At the r²SCAN level, Y4Sc4Rh9B10 (space group P6/mmm) (no spin) shows an E$_{f}$ of -0.83 eV per atom.
According to r²SCAN, P$_{2}$SI$_{4}$ (space group No. 43) has an E$_{f}$ of -0.10 eV per atom.
According to r2SCAN+U+rVV10, Sn$_{2}$CoO$_{2}$F$_{3}$ (space group No. 14) has a calculated band gap E$_{g}$ of 2.18 eV.
According to GGA-PBEsol, the (100) surface plane of Ga$_{2}$Ru$_{3}$MnMoTi (space group No. 67) has a γ$_{surf}$ of 2.48 J m⁻².
At the r2SCAN+U level, SrFeVO5 (space group C2/c) shows a ρ of 4.36 g/cm^3 and an energy above the lowest-energy combination of other phases of 31 meV per atom.
According to r²SCAN, Ag3ScGeO5 (space group Cc) has a mean atomic volume of 13.1 Å³ per atom.
At the r2SCAN+rVV10 level, TaScO$_{3}$S (space group No. 2) shows a mean atomic volume of 13.9 Å³ per atom.
At the r²SCAN level, rock-salt PaP shows an E$_{f}$ of -1.46 eV per atom.
According to r²SCAN, Hf$_{2}$Ag$_{3}$NaO$_{6}$ (space group No. 182) has an E$_{f}$ of -2.20 eV per atom.
According to r²SCAN, In$_{2}$B (space group No. 5) has a mean atomic volume of 21.7 Å³ per atom.
According to r²SCAN, the (112) surface plane of Ir$_{2}$NiFe (space group No. 119) has a γ$_{surf}$ of 2.19 J m⁻².
According to r2SCAN+rVV10, Ga$_{2}$Fe$_{2}$Te$_{5}$ (space group No. 59) has a maximum local magnetic moment of 3.10 μB, a μ$_{0M}$ of 0.00 T, a magnitude of the spin polarization at the Fermi level of 0.00 % and a FM stabilisation energy against the most favourable competing order of -69 meV per magnetic atom.